aqueous [Sc(NO3)(OH)(H2O)4]⁺ (distorted pentagonal bipyramidal, singlet, ligand bound by 2 O; ligand, in any protonation state: nitrate) was studied in ωB97M-V/SMD//B3LYP-D4 with no outer waters, where its E(HOMO) equals -11.101 eV, its LUMO energy level (E_LUMO, potentially a diffuse state) equals 0.404 eV, its implicit solvation energy equals -403.2 kJ mol⁻¹ and its total dipole moment (COM origin) equals 19.25 D. the [Sc(H2PO4)2(H2O)4]⁺ cation in water (octahedral, singlet, ligand bound by 2 phosphoryl O, protonated at phosphoryl O ×4; ligand, in any protonation state: phosphate) was studied in ωB97M-V/SMD//B3LYP-D4 with no outer waters, where its E(HOMO) equals -10.909 eV, its LUMO energy level (E_LUMO, potentially a diffuse state) equals 0.363 eV, its implicit solvation energy equals -512.9 kJ mol⁻¹ and its total dipole moment (COM origin) equals 31.86 D. Within ωB97M-V/SMD//B3LYP-D4 with no outer waters, [Cu(NH3)4(H2O)]3+ (solvent: water) (singlet, square-pyramidal) is found to have an E(HOMO) of -12.218 eV, a LUMO energy level (E_LUMO, potentially a diffuse state) of -3.229 eV, an implicit solvation energy of -1935.4 kJ mol⁻¹ and a total dipole moment (COM origin) of 2.29 D. Within ωB97M-V/SMD//B3LYP-D4 with no outer waters, the [Pt(NH2OH)(OH)(H2O)2]⁺ cation in water (square planar, singlet, ligand bound by 1 amine N, protonated at O on N; ligand, in any protonation state: hydroxylamine) is found to have an E(HOMO) of -9.658 eV, a LUMO energy level (E_LUMO, potentially a diffuse state) of 0.629 eV, an implicit solvation energy of -335.4 kJ mol⁻¹ and a total dipole moment (COM origin) of 8.52 D. Within ωB97M-V/SMD//B3LYP-D4 with no outer waters, [CuF(H2O)5]²⁺ dissolved in water (octahedral triplet, two unpaired electrons) is found to have an E(HOMO) of -12.672 eV, a LUMO energy level (E_LUMO, potentially a diffuse state) of -3.811 eV, an implicit solvation energy of -1018.0 kJ mol⁻¹ and a total dipole moment (COM origin) of 10.07 D. Within ωB97M-V/SMD//B3LYP-D4 with no outer waters, [Zr(C9H6NO)(OH)3(H2O)] in water (distorted octahedral, singlet, ligand bound by 1 phenolic O and 1 ring N; ligand, in any protonation state: 8-hydroxyquinolinate) is found to have an E(HOMO) of -8.041 eV, a LUMO energy level (E_LUMO, potentially a diffuse state) of 0.036 eV, an implicit solvation energy of -132.4 kJ mol⁻¹ and a total dipole moment of 11.30 D. Within ωB97M-V/SMD//B3LYP-D4 with no outer waters, [Fe(NH2OH)2(H2O)4]²⁺ dissolved in water (octahedral, quintet, ligand bound by 1 O on N and 1 amine N, protonated at O on N and amine N; ligand, in any protonation state: hydroxylamine) is found to have an E(HOMO) of -8.757 eV, a LUMO energy level (E_LUMO, potentially a diffuse state) of 0.397 eV, an implicit solvation energy of -888.5 kJ mol⁻¹ and a total dipole moment (COM origin) of 10.59 D. Within ωB97M-V/SMD//B3LYP-D4 with no outer waters, aqueous [Pt(C3H4N2)2(H2O)2]²⁺ (square planar, singlet, ligand bound by 2 ring N, protonated at ring N ×2; ligand, in any protonation state: imidazole) is found to have an E(HOMO) of -9.445 eV, a LUMO energy level (E_LUMO, potentially a diffuse state) of 0.453 eV, an implicit solvation energy of -746.8 kJ mol⁻¹ and a total dipole moment (COM origin) of 1.84 D.